| Compound | Space group | System | Functional | Remark | Result |
|---|---|---|---|---|---|
| VPd3 | Pm-3m | +4.5% uniaxial strain along [001], other dimensions held | BEEF-vdW | doubtful | ⟨v$_{F}$⟩ 2.137 10⁵ m/s |
| AgInSe$_{2}$ (AISe) | R$\bar{3}$m | +1% uniaxial strain along [11-20] | r2SCAN | - | ⟨v$_{F}$⟩ 3.494 10⁵ m/s; E(ε) − E(0) 0.507 meV atom⁻¹; stress along the uniaxial loading direction (positive for tension) 0.767 GPa |
| Cu3Au-type Ni$_{3}$Sn | - | +1% biaxial strain in the (001) plane, other dimensions held | r2SCAN | - | ⟨v$_{F}$⟩ 1.483 10⁵ m/s; E(ε) − E(0) 2.891 meV atom⁻¹; average in-plane stress (σ$_{xx}$ + σ$_{yy}$)/2 (tensile > 0) 3.896 GPa |
| HfPo | P6$_{3}$/mmc | - | rev-vdW-DF2 | - | ⟨v$_{F}$⟩ 2.193 10⁵ m/s |
| Ag-Cu-Sn compound Ag$_{2}$CuSn | P3m1 | - | LAK | doubtful | ⟨v$_{F}$⟩ 9.413 10⁵ m/s |
| AgInSeTe | R3m | +1.2% biaxial strain in the (0001) plane | PBEsol | doubtful | ⟨v$_{F}$⟩ 3.418 10⁵ m/s |
| Ba-Ir-Au compound Ba$_{2}$IrAu | R3m | +1.2% biaxial strain in the (0001) plane | r2SCAN | - | ⟨v$_{F}$⟩ 2.228 10⁵ m/s; E(ε) − E(0) 2.652 meV atom⁻¹; average in-plane stress (σ$_{xx}$ + σ$_{yy}$)/2 (tensile > 0) 1.072 GPa |
| B2 iron monosilicide | - | -0.5% uniaxial strain along [001] | N12 | doubtful | ⟨v$_{F}$⟩ 1.816 10⁵ m/s |
| hafnium gallium carbide Hf$_{2}$GaC | R3m | at 8 GPa | SCAN+rVV10 | - | ⟨v$_{F}$⟩ 6.272 10⁵ m/s |
| Ba-La-Ir compound BaLa$_{2}$Ir | R$\bar{3}$m | - | vdW-DF-cx | doubtful | ⟨v$_{F}$⟩ 3.005 10⁵ m/s |
| L12 Pt$_{3}$Ag | Pm$\bar{3}$m | - | LDA | - | ⟨v$_{F}$⟩ 4.202 10⁵ m/s |
| Y-Ga compound YGa$_{3}$ | Pm$\bar{3}$m | -3% biaxial strain in the (001) plane | PBEsol | doubtful | ⟨v$_{F}$⟩ 7.130 10⁵ m/s |
| ordered InAs$_{0.5}$P$_{0.5}$ | P4/mmm | +1.5% shear strain between [001] and [110] | HSE06 | doubtful | ⟨v$_{F}$⟩ 7.828 10⁵ m/s |
| Cu-Ag compound CuAg | Pmma | - | r2SCAN | doubtful | ⟨v$_{F}$⟩ 10.09 10⁵ m/s |
| Ti-Fe-Ga compound TiFe$_{2}$Ga | Fm$\bar{3}$m | +1.5% biaxial strain in the (001) plane, other dimensions held | PBEsol | - | ⟨v$_{F}$⟩ 1.925 10⁵ m/s; spin polarization P close to the Fermi level -82.38 %; highest spin magnetic moment among all atomic sites 0.612 μB; E(ε) − E(0) 7.107 meV atom⁻¹; average in-plane stress (σ$_{xx}$ + σ$_{yy}$)/2 (tensile > 0) 6.691 GPa |
| Nb$_{3}$Al (triniobium aluminide) | P4/mmm | - | HSE06 | doubtful | ⟨v$_{F}$⟩ 4.591 10⁵ m/s |
| V-Rh compound VRh$_{3}$ | Pm$\bar{3}$m | +0.8% biaxial strain in the (001) plane | MS-PBEl | - | ⟨v$_{F}$⟩ 5.089 10⁵ m/s; E(ε) − E(0) 3.505 meV atom⁻¹; average in-plane stress (σ$_{xx}$ + σ$_{yy}$)/2 (tensile > 0) 3.765 GPa |
| Hf2Sn | I4/mmm | +3% biaxial strain in the (001) plane | r2SCAN+SOC | - | ⟨v$_{F}$⟩ 3.390 10⁵ m/s; E(ε) − E(0) 25.51 meV atom⁻¹; average in-plane stress (σ$_{xx}$ + σ$_{yy}$)/2 (tensile > 0) 6.096 GPa |
| Ba-Zn-Sn compound Ba$_{2}$ZnSn | Imm2 | - | PBEsol | - | ⟨v$_{F}$⟩ 3.024 10⁵ m/s |
| Ni-Ga compound Ni$_{3}$Ga | I4/mmm | - | HSE06 | - | ⟨v$_{F}$⟩ 4.619 10⁵ m/s; G$_{VRH}$ 68.03 GPa; modulus of elasticity (Hill average) 182.8 GPa; C$_{11}$ 279.3 GPa; C$_{12}$ 120.3 GPa; C$_{13}$ 183.4 GPa |
| TiSi (titanium monosilicide) | P4/mmm | - | rev-vdW-DF2 | doubtful | ⟨v$_{F}$⟩ 4.852 10⁵ m/s |
| hexagonal close-packed elemental tantalum | - | - | r2SCAN | doubtful | ⟨v$_{F}$⟩ 4.632 10⁵ m/s |
| S (elemental sulfur) | Pm$\bar{3}$m | - | HSE06 | doubtful | ⟨v$_{F}$⟩ 17.63 10⁵ m/s |
| L12 TiNi3 | Pm-3m | - | HSE12s | - | ⟨v$_{F}$⟩ 2.648 10⁵ m/s |